Calculated properties

Compound & Symmetry & Method & Remark & Pugh's ductility index (B/G) & Longitudinal acoustic velocity [km s⁻¹] & Transverse sound velocity [km s⁻¹] & Mean sound speed [km s⁻¹] & Debye temp. [K] & Minimum phonon thermal conductivity [W/(m·K)] \\
\hline
Ti₃RhIr₂Ga₃ & P6̄2m & r²SCAN & metallic, and in good metals electrons carry most of the heat & 2.22 & 5.46 & 2.90 & 3.24 & 392 & 1.0 \\